Simulation summary

Crystal & System & Theory & Remark & Result \\
\hline
surface reaction SiHI_ads → SiI_ads + H_ads on C54-type TiSi$_2$(131) terminated by both Si and Ti atoms (axis convention a < b < c) & - & harmonic transition-state theory on optB88-vdW//rev-vdW-DF2 & the same calculation in rev-vdW-DF2 missed its lab check on barriers & log10(k$_f$/s⁻¹) at 200 °C 7.1; log10(k$_f$/s⁻¹) at 300 °C 8.3; log10(k$_f$/s⁻¹) at 400 °C 9.1 \\
reaction Al(CH3)2ClI* + TiI3* → Ti(CH3)I3* + Al(CH3)ClI* on the Al-terminated Al3Ti(110) surface & - & harmonic transition-state theory on RPBE//rev-vdW-DF2 & only an estimate, as no saddle converged & log10 of the forward rate constant in s⁻¹ at 200 °C, per site at unit coverages -0.9; log10 of the forward rate constant in s⁻¹ at 300 °C, per site at unit coverages 1.2; log10 of the forward rate constant in s⁻¹ at 400 °C, per site at unit coverages 2.7; log10 of the reverse rate coefficient in s⁻¹ per surface site at 300 °C, for unit coverages of the reacting species 1.9 \\
the reaction C2H4* + O* → CH2CH* + OH* on Mo(321) & - & harmonic transition-state theory on optB88-vdW//rev-vdW-DF2 & the same calculation in rev-vdW-DF2 missed its lab check on barriers & log10 of the forward rate constant in s⁻¹ at 200 °C, per site at unit coverages 0.0; log10 of the forward rate constant in s⁻¹ at 300 °C, per site at unit coverages 2.3; log10 of the forward rate constant in s⁻¹ at 400 °C, per site at unit coverages 3.9; log10 of the reverse rate coefficient in s⁻¹ per surface site at 300 °C, for unit coverages of the reacting species 4.3 \\
the reaction SiHBr3* → SiHBr2* + Br* on Si-terminated Mo3Si(110) & - & harmonic transition-state theory on r²SCAN+rVV10//rev-vdW-DF2 & the same calculation in rev-vdW-DF2 missed its lab check on barriers; it probably has a faster way to split; DFT didn't follow the whole path & log10(k$_f$/s⁻¹) at 200 °C 12.2; log10(k$_f$/s⁻¹) at 300 °C 12.2; log10(k$_f$/s⁻¹) at 400 °C 12.3; log10 of the reverse rate coefficient in s⁻¹ per surface site at 300 °C, for unit coverages of the reacting species 1.1; log10 of the reaction probability per incident gas molecule at 300 °C -0.1 \\
the reaction RhCp(CO)2* → RhCp(CO)* + CO* on Rh(111) precovered with 5.7 NH per nm² & 1.57 nm² cell & harmonic transition-state theory on optB88-vdW//rev-vdW-DF2 & the same calculation in rev-vdW-DF2 missed its lab check on clean surfaces' barriers; may be too fast, as any rise to the separated fragments isn't counted & log10(k$_f$/s⁻¹) at 200 °C 9.8; log10(k$_f$/s⁻¹) at 300 °C 10.4; log10(k$_f$/s⁻¹) at 400 °C 10.8; log10 of the unblocked reaction probability per gas-surface encounter at 300 °C (no blocking by the layer) 0.0 \\
SiCl(CH3)2* → SiClCH3* + CH3* on Ru(0001) & - & harmonic transition-state theory on RPBE//rev-vdW-DF2 & - & log10(k$_f$/s⁻¹) at 200 °C 7.4; log10(k$_f$/s⁻¹) at 300 °C 8.3; log10(k$_f$/s⁻¹) at 400 °C 8.8; log10 of the reverse rate coefficient in s⁻¹ per surface site at 300 °C, for unit coverages of the reacting species 5.9 \\
splitting of surface-bound WO((CH$_3$)$_3$CN) into surface-bound WO and (CH$_3$)$_3$CN fragments on the (110) face of tungsten & - & harmonic transition-state theory on rev-vdW-DF2 & this method missed its lab check on barriers; an earlier saddle may be higher & log10(k$_f$/s⁻¹) at 200 °C 3.0; log10(k$_f$/s⁻¹) at 300 °C 4.6; log10(k$_f$/s⁻¹) at 400 °C 5.8; log10 of the reverse rate coefficient in s⁻¹ per surface site at 300 °C, for unit coverages of the reacting species 4.8 \\
the reaction cyclo[CCCHCHCH]* → CCHCHCHC* on Sc/Si-terminated ScSi(010) (axes c < a < b) & - & harmonic transition-state theory on rev-vdW-DF2 & this method missed its lab check on barriers & log10(k$_f$/s⁻¹) at 200 °C 2.8; log10(k$_f$/s⁻¹) at 300 °C 4.6; log10(k$_f$/s⁻¹) at 400 °C 5.9; log10 of the reverse rate constant in s⁻¹ at 300 °C 8.9 \\
the reaction Al(CH3CH(CH2)CH3)2Cl* → Al(CH3CH(CH2)CH3)2* + Cl* on Al-terminated Al3Ta(110) & - & harmonic transition-state theory on optB88-vdW//rev-vdW-DF2 & the same calculation in rev-vdW-DF2 missed its lab check on barriers; a pose with a barely broken bond is lower & log10(k$_f$/s⁻¹) at 200 °C 8.7; log10(k$_f$/s⁻¹) at 300 °C 9.4; log10(k$_f$/s⁻¹) at 400 °C 9.9 \\
the reaction CHC* → CH* + C* on Ru/Si-terminated CsCl-type RuSi(110) & - & harmonic transition-state theory on rev-vdW-DF2 & this method missed its lab check on barriers; a much lower path may exist & log10(k$_f$/s⁻¹) at 200 °C -3.0; log10(k$_f$/s⁻¹) at 300 °C -0.3; log10(k$_f$/s⁻¹) at 400 °C 1.6; log10 of the reverse rate coefficient in s⁻¹ per surface site at 300 °C, for unit coverages of the reacting species 4.2 \\
reaction IrO(MeCp)* → Ir(MeCp)* + O* on Ir(211) & - & harmonic transition-state theory on rev-vdW-DF2 & this method missed its lab check on barriers & log10(k$_f$/s⁻¹) at 200 °C 9.0; log10(k$_f$/s⁻¹) at 300 °C 9.7; log10(k$_f$/s⁻¹) at 400 °C 10.1; log10 of the reverse rate coefficient in s⁻¹ per surface site at 300 °C, for unit coverages of the reacting species 1.1 \\
the reaction Al(EtCp)(CH3)* → Al(CH3)* + (EtCp)* on Al-terminated RuAl(100) & - & harmonic transition-state theory on optB88-vdW//rev-vdW-DF2 & the same calculation in rev-vdW-DF2 missed its lab check on barriers; only an estimate, as no saddle converged & log10(k$_f$/s⁻¹) at 200 °C 5.2; log10(k$_f$/s⁻¹) at 300 °C 6.6; log10(k$_f$/s⁻¹) at 400 °C 7.6; log10 of the reverse rate coefficient in s⁻¹ per surface site at 300 °C, for unit coverages of the reacting species 8.5 \\
reaction Ir(acac)(CO)2* → Ir(CO)2* + acac* on Si-terminated IrSi(011) (axes b < a < c) & acac: acetylacetonate & harmonic transition-state theory on r²SCAN+rVV10//rev-vdW-DF2 & the same calculation in rev-vdW-DF2 missed its lab check on barriers & log10(k$_f$/s⁻¹) at 200 °C 11.1; log10(k$_f$/s⁻¹) at 300 °C 11.6; log10(k$_f$/s⁻¹) at 400 °C 12.0; log10 of the reverse rate coefficient in s⁻¹ per surface site at 300 °C, for unit coverages of the reacting species 0.0; log10 of the reaction probability per incident gas molecule at 300 °C 0.0 \\
dissociation of adsorbed CH$_3$CH$_2$CH$_2$ into adsorbed CH$_3$CHCH$_2$ and H on Ni(111) & - & harmonic transition-state theory on RPBE//rev-vdW-DF2 & - & log10(k$_f$/s⁻¹) at 200 °C 10.9; log10(k$_f$/s⁻¹) at 300 °C 11.2; log10(k$_f$/s⁻¹) at 400 °C 11.5; log10 of the reverse rate coefficient in s⁻¹ per surface site at 300 °C, for unit coverages of the reacting species 8.3 \\
reaction Co(EtCp)2* → Co(cyclo[C(CHCH3)CHCHCHCH])(EtCp)* + H* on Al/Co-terminated CoAl(110) precovered with 1.9 CH3CH(CH2)CH3 per nm² & 1.6 nm² cell & harmonic transition-state theory on optB88-vdW//rev-vdW-DF2 & the same calculation in rev-vdW-DF2 missed its lab check on clean surfaces' barriers; the program warned about an electronic state; may be too fast, as any rise to the separated fragments isn't counted & log10(k$_f$/s⁻¹) at 200 °C 4.9; log10(k$_f$/s⁻¹) at 300 °C 6.4; log10(k$_f$/s⁻¹) at 400 °C 7.4 \\
elementary step SiH$_2$OCH(CH$_2$N(CH$_3$)$_2$)(CH$_3$)* → SiHOCH(CH$_2$N(CH$_3$)$_2$)(CH$_3$)* + H* on NiSi(111) with mixed Ni/Si termination & - & harmonic transition-state theory on optB88-vdW//rev-vdW-DF2 & the same calculation in rev-vdW-DF2 missed its lab check on barriers; the barrier may be too low, as DFT didn't follow the whole path & log10(k$_f$/s⁻¹) at 200 °C 9.8; log10(k$_f$/s⁻¹) at 300 °C 10.4; log10(k$_f$/s⁻¹) at 400 °C 10.8 \\
TiH(NH)* → TiH* + NH* on N/Ti-terminated TiN(100) & - & harmonic transition-state theory on rev-vdW-DF2 & this method missed its lab check on barriers & log10(k$_f$/s⁻¹) at 200 °C -14.1; log10(k$_f$/s⁻¹) at 300 °C -9.5; log10(k$_f$/s⁻¹) at 400 °C -6.2; log10 of the reverse rate coefficient in s⁻¹ per surface site at 300 °C, for unit coverages of the reacting species 11.1 \\
surface reaction SiH$_3$N(C(CH$_3$)(NCH(CH$_3$)$_2$))(CH(CH$_3$)$_2$)(ads) → SiH$_2$N(C(CH$_3$)(NCH(CH$_3$)$_2$))(CH(CH$_3$)$_2$)(ads) + H(ads) on CoSi(100) with Co/Si termination & - & harmonic transition-state theory on rev-vdW-DF2 & this method missed its lab check on barriers; it probably has a faster way to split & log10(k$_f$/s⁻¹) at 200 °C 8.3; log10(k$_f$/s⁻¹) at 300 °C 9.2; log10(k$_f$/s⁻¹) at 400 °C 9.9; log10 of the reverse rate coefficient in s⁻¹ per surface site at 300 °C, for unit coverages of the reacting species 7.4; log10 of the reaction probability per incident gas molecule at 300 °C 0.0 \\
the reaction HfI* + H* → Hf* + HI* on Si-terminated HfSi(210) (axes b < c < a) & - & harmonic transition-state theory on RPBE//rev-vdW-DF2 & only an estimate, as no saddle converged & log10 of the forward rate constant in s⁻¹ at 200 °C, per site at unit coverages -15.6; log10 of the forward rate constant in s⁻¹ at 300 °C, per site at unit coverages -10.5; log10 of the forward rate constant in s⁻¹ at 400 °C, per site at unit coverages -7.0; log10 of the reverse rate coefficient in s⁻¹ per surface site at 300 °C, for unit coverages of the reacting species 8.4 \\
elementary step C$_2$H$_5$* → C$_2$H$_4$* + H* on Si-terminated MoSi$_2$(10$\bar{1}$1) (hexagonal phase) & - & harmonic transition-state theory on rev-vdW-DF2 & this method missed its lab check on barriers; the surface itself rearranges & log10(k$_f$/s⁻¹) at 200 °C -0.3; log10(k$_f$/s⁻¹) at 300 °C 1.9; log10(k$_f$/s⁻¹) at 400 °C 3.4; log10 of the reverse rate coefficient in s⁻¹ per surface site at 300 °C, for unit coverages of the reacting species 0.8 \\
Br loss from adsorbed Mo(NH$_2$)Br to give Mo(NH$_2$)* and Br* on β-Mo$_2$N(001) with Mo/N termination & - & harmonic transition-state theory on r²SCAN+rVV10//rev-vdW-DF2 & the same calculation in rev-vdW-DF2 missed its lab check on barriers; the program warned about an electronic state & log10(k$_f$/s⁻¹) at 200 °C 7.6; log10(k$_f$/s⁻¹) at 300 °C 8.5; log10(k$_f$/s⁻¹) at 400 °C 9.2 \\
reaction AlH(Cp)* → AlH* + (Cp)* on Al/Rh-terminated RhAl(110) & - & harmonic transition-state theory on optB88-vdW//rev-vdW-DF2 & the same calculation in rev-vdW-DF2 missed its lab check on barriers & log10(k$_f$/s⁻¹) at 200 °C 11.1; log10(k$_f$/s⁻¹) at 300 °C 11.5; log10(k$_f$/s⁻¹) at 400 °C 11.8; log10 of the reverse rate coefficient in s⁻¹ per surface site at 300 °C, for unit coverages of the reacting species 10.3 \\
Ta(HF)NF* dissociation into TaNF* + HF* on the nitrogen-terminated (10$\bar{1}$1) surface of ε-TaN & - & harmonic transition-state theory on optB88-vdW//rev-vdW-DF2 & the same calculation in rev-vdW-DF2 missed its lab check on barriers; freeing the products takes more than this barrier; a reactant or product has no intact minimum & log10(k$_f$/s⁻¹) at 200 °C 8.8; log10(k$_f$/s⁻¹) at 300 °C 9.6; log10(k$_f$/s⁻¹) at 400 °C 10.1 \\
the reaction SiI3CH2CHCH2* → SiI2CH2CHCH2* + I* on Si-terminated NiSi2(111) & - & harmonic transition-state theory on r²SCAN+rVV10//rev-vdW-DF2 & the same calculation in rev-vdW-DF2 missed its lab check on barriers & log10(k$_f$/s⁻¹) at 200 °C 6.6; log10(k$_f$/s⁻¹) at 300 °C 7.7; log10(k$_f$/s⁻¹) at 400 °C 8.5; log10 of the reverse rate coefficient in s⁻¹ per surface site at 300 °C, for unit coverages of the reacting species -3.6; log10 of the reaction probability per incident gas molecule at 300 °C -0.3 \\
surface decomposition of CHNH* to CNH* + H* on the Al termination of θ-CuAl$_2$(001) & - & harmonic transition-state theory on rev-vdW-DF2 & this method missed its lab check on barriers & log10(k$_f$/s⁻¹) at 200 °C -2.1; log10(k$_f$/s⁻¹) at 300 °C 0.5; log10(k$_f$/s⁻¹) at 400 °C 2.4; log10 of the reverse rate coefficient in s⁻¹ per surface site at 300 °C, for unit coverages of the reacting species 8.1 \\
the reaction NH2N* → NH2* + N* on Hf/N-terminated HfN(100) & - & harmonic transition-state theory on r²SCAN+rVV10//rev-vdW-DF2 & the same calculation in rev-vdW-DF2 missed its lab check on barriers; the program warned about an electronic state & log10(k$_f$/s⁻¹) at 200 °C 5.4; log10(k$_f$/s⁻¹) at 300 °C 6.8; log10(k$_f$/s⁻¹) at 400 °C 7.8; log10 of the reverse rate coefficient in s⁻¹ per surface site at 300 °C, for unit coverages of the reacting species -4.8 \\
the reaction Ti(N(CH3)2)* + H* → Ti* + HN(CH3)2* on Al-terminated γ-TiAl(110) & - & harmonic transition-state theory on RPBE//rev-vdW-DF2 & the saddle is only one stage's, and another may be higher; DFT didn't follow the whole path & log10 of the forward rate constant in s⁻¹ at 200 °C, per site at unit coverages -0.6; log10 of the forward rate constant in s⁻¹ at 300 °C, per site at unit coverages 1.9; log10 of the forward rate constant in s⁻¹ at 400 °C, per site at unit coverages 3.6; log10 of the reverse rate coefficient in s⁻¹ per surface site at 300 °C, for unit coverages of the reacting species 9.1 \\
decomposition of adsorbed CH$_3$CH$_2$CH$_2$ to adsorbed CH$_3$CH$_2$CH and adsorbed H on silicon-terminated TiSi(210) (indexed with b < c < a) & - & harmonic transition-state theory on optB88-vdW//rev-vdW-DF2 & the same calculation in rev-vdW-DF2 missed its lab check on barriers; the barrier may be too low, as DFT didn't follow the whole path & log10(k$_f$/s⁻¹) at 200 °C 6.6; log10(k$_f$/s⁻¹) at 300 °C 7.7; log10(k$_f$/s⁻¹) at 400 °C 8.5; log10 of the reverse rate coefficient in s⁻¹ per surface site at 300 °C, for unit coverages of the reacting species 4.9 \\
elementary step Nb(CH$_3$)Cl$_2$* + * → NbCl$_2$* + CH$_3$* on Si-terminated NbSi$_2$(10$\bar{1}$2) & - & harmonic transition-state theory on r²SCAN+rVV10//rev-vdW-DF2 & the same calculation in rev-vdW-DF2 missed its lab check on barriers; the surface itself rearranges & log10(k$_f$/s⁻¹) at 200 °C 4.2; log10(k$_f$/s⁻¹) at 300 °C 5.8; log10(k$_f$/s⁻¹) at 400 °C 6.9; log10 of the reverse rate coefficient in s⁻¹ per surface site at 300 °C, for unit coverages of the reacting species 3.3 \\
dissociation of adsorbed CH$_2$NH$_2$ into adsorbed CHNH$_2$ and H on Cu(111) & - & harmonic transition-state theory on RPBE//rev-vdW-DF2 & - & log10(k$_f$/s⁻¹) at 200 °C 4.9; log10(k$_f$/s⁻¹) at 300 °C 6.4; log10(k$_f$/s⁻¹) at 400 °C 7.5; log10 of the reverse rate coefficient in s⁻¹ per surface site at 300 °C, for unit coverages of the reacting species 9.0 \\
dissociation of adsorbed CH$_3$N(CH)CH$_2$CN(CH$_2$)CH$_3$ into adsorbed CH$_3$N(CH)CH$_2$CN(CH)CH$_3$ and H on Co(0001) & - & harmonic transition-state theory on RPBE//rev-vdW-DF2 & the program warned about an electronic state & log10(k$_f$/s⁻¹) at 200 °C 9.0; log10(k$_f$/s⁻¹) at 300 °C 9.7; log10(k$_f$/s⁻¹) at 400 °C 10.2; log10 of the reverse rate coefficient in s⁻¹ per surface site at 300 °C, for unit coverages of the reacting species 7.9 \\
the reaction SiHOC(CH3)(CHC(CH3)(O))* → acac* + SiH* on Si-terminated PtSi(011) (axes b < a < c) & acac: acetylacetonate & harmonic transition-state theory on r²SCAN+rVV10//rev-vdW-DF2 & the same calculation in rev-vdW-DF2 missed its lab check on barriers; a much lower path may exist & log10(k$_f$/s⁻¹) at 200 °C -3.8; log10(k$_f$/s⁻¹) at 300 °C -0.5; log10(k$_f$/s⁻¹) at 400 °C 1.8; log10 of the reverse rate coefficient in s⁻¹ per surface site at 300 °C, for unit coverages of the reacting species 3.8 \\